Computed values

We ran rev-vdW-DF2 on Ir(EtCp)(cod) adsorbed on Ir(111) precovered with 5.6 NH per nm² (1.61 nm² cell, cod: 1,5-cyclooctadiene) (remark: this method missed its lab check on clean surfaces; the layer has a lower arrangement that the search missed; the search may have missed a lower arrangement of the layer) and found that its adsorption energy (negative if bound) is -1.13 eV. When the gas-phase reaction Al(CH3CH(CH2)CH3)2(iPr-amd) → Al(CH3CH(CH2)CH3)(iPr-amd)(CH3) + CH3CHCH2 (iPr-amd: N,N'-diisopropylacetamidinate) is calculated with rev-vdW-DF2//PBE0-D3(BJ) (remark: not checked against measurements), the reaction enthalpy at 298 K is 75.9 kJ/mol. When the reaction Ca* + 2 F* + CH3COOH(g) → Ca vacancy + CaF(CH3COO)(g) + HF(g) at a top Ca atom (originally bonded to 7 F) on CaF$_2$ (111) (1.52 nm² cell) is calculated with r2SCAN+rVV10 (remark: this method missed its lab check on which materials etch), the overall reaction energy per atom removed is 6.13 eV. We ran optB88-vdW//rev-vdW-DF2 on the reaction cyclo[CCCHCHCH]* → CHCHCHCC* on Al-terminated RuAl(100) precovered with 5.6 Cl per nm² (1.07 nm² cell) (remark: the same calculation in rev-vdW-DF2 missed its lab check on clean surfaces' barriers; the search may have missed a lower arrangement of the layer) and found that its energy of the transition state less that on the clean surface, both relative to the gas is 0.34 eV. We ran DFT (r2SCAN) on interstitial Mo (Mo$_{i}$) in wurtzite GaN (net spin 3 μB at charge +3 and 2 μB at charge +2) and found that its mass-weighted displacement ΔQ between the charge states (+3/+2) is 2.45 amu^½ Å and its largest displacement of an atom between the charge states (+3/+2) is 0.23 Å. When B substituting for Si adjacent to a vacancy on the O sublattice (BSi–VO) in alpha-quartz SiO$_2$ (net spin 0 μB at charge +1 and 1 μB at charge 0, in a metastable form at charge 0) is calculated with DD-r2SCAN (remark: such values missed their lab check), the relaxation energy (charge +1, from the geometry of charge 0) is 3.24 eV. We ran B3LYP-D4/C-PCM on Ge(OH)$_3$-F in water (before any attack on the bond shown by the dash) and found that its Ge-F distance (bond to the leaving group) is 1.766 Å. We ran rev-vdW-DF2 on CO$_2$* dissociation to CO* + O* at the (111) surface of platinum and found that its O-C distance in the transition state (breaking bond) is 1.96 Å, its magnitude of the transition state's imaginary frequency (rigid slab) is 282 cm-1, its net Bader charge on the adsorbate in the transition state is -0.61 e and its zero-point correction to the forward barrier is -0.06 eV. We ran r2SCAN+rVV10 on the reaction H2 → H* + H* on clean cobalt (0001) surface (0.84 nm² cell) (remark: not checked against measurements) and found that its reaction energy (from the separated reactants to the adsorbed products) is -1.28 eV. When C on N's site next to a vacancy of N in Si2N2O (Cmc21) (charge -1, spin 1/2, about C1 symmetry, nucleus: Si with 1 O at 1.62 Å and 3 N at 1.70 to 1.72 Å, 2.95 Å from the atom with the most spin) is calculated with PBEsol on HSE06 geometries (remark: the isotropic part lacks core polarization), the isotropic ²⁹Si hyperfine coupling a is -34.9 MHz and the axial ²⁹Si hyperfine coupling b (A∥ = a + 2b) is -2.28 MHz. We ran DD-r2SCAN on O substituting for P adjacent to interstitial H (O$_{P}$–H$_{i}$) in zinc-blende GaP (in its lowest form at each charge) (remark: not checked against measurements) and found that its lowest principal value of the elastic dipole (positive if it expands the crystal) (charge 0) is -10.9 eV, its middle principal value of the elastic dipole (positive if it expands the crystal) (charge 0) is -10.9 eV and its highest principal value of the elastic dipole (positive if it expands the crystal) (charge 0) is 8.9 eV. When the gas-phase reaction Se(OtBu)2 + NH3 → Se(NH2)(OtBu) + tBuOH is calculated with PBE0-D3(BJ) (remark: not checked against measurements), the reaction enthalpy at 298 K is -6.6 kJ/mol and the reaction entropy at 298 K and 1 bar is 39 J/(mol K). We ran LAK on r2SCAN geometries on an In atom (bonded to 5 O; 2.10 Å from the defect) at an O vacancy (charge +2; the missing O was bonded to 2 In, 1 Ga and 1 Zn; nearest metals Ga at 2.0 Å, In at 2.1 Å, In at 2.5 Å, Zn at 2.6 Å and Zn at 3.2 Å) in amorphous oxide with a metal composition of In:Ga:Zn = 4:2:3 (remark: such values missed their lab check, which had only other elements; a learned potential made the glass) and found that its quadrupole coupling C_Q of ¹¹⁵In is -236 MHz. We ran r2SCAN+rVV10 on the reaction P=O + HF → P(F)-OH of one molecule with one P=O bond in phosphosilicate glass with one P to eight Si (modelled as Si32P4O74) (at one 1.45 Å bond picked for a low transition state, with the attacked P bonded to 4 O, and the double bond's O to 1 P) (remark: the glass is a bond-switching model) and found that its zero-point correction to the energy of the molecule beside the bond before it reacts (relative to the free gas and the empty glass) is 0.07 eV and its zero-point correction to the reaction energy (from the free gas and the empty glass) is 0.13 eV. When randomly placed Cl atoms on N sites in Mo2N (I41/amd) (12.0 per 100 lattice sites, or 36% of the N sites, atoms at rest, averaged over directions) is calculated with r2SCAN + Kubo-Greenwood on PBEsol geometries (remark: not checked against measurements; the perfect host distorts too; even the perfect host changes shape in PBEsol, so it may not keep this structure; the lattice partly rebuilt itself on relaxing; a cell changed shape, which a film might not allow; not fully relaxed), the residual resistivity is 159 μΩ cm and the residual resistivity per defect concentration is 13 μΩ cm per % of sites. When HfCl4 adsorbed on a full inhibitor layer of butanethiol (bound by BuSH + OH* → C4H9S* + H2O; 3.3 per nm²), less one molecule per cell, on amorphous HfO$_2$ surface with an OH density of 6.7 nm⁻² (1.19 nm² cell, gas at 10 Pa) is calculated with transition-state theory on optB88-vdW//r2SCAN+rVV10 (remark: not checked against measurements; one patch of a glass that a learned potential made; with estimated vibrations), the log10 of the equilibrium fractional coverage by the intact molecule, ignoring reactions (250 °C) is 0.0.